Computed values

With r2SCAN0, we obtain for a neutral Sn vacancy (VSn) in wurtz-kesterite Li₂CoSnS₄ (supercell of 32 atoms) a computed largest gap near EF of 2.169 eV, a computed E_gap (HOMO-LUMO) of 2.169 eV, a total spin moment ms of the cell of 16 μ_B and a maximum local spin moment of 2.733 μ_B. Experimentally, undoped Li2CoSnS4 (monoclinic, Pc) has a band gap of 2.42 eV.